Computed values

formula & symmetry & functional & bulk modulus [GPa] \\
\hline
Zr6PdZn & I4/mmm & r²SCAN & 108 \\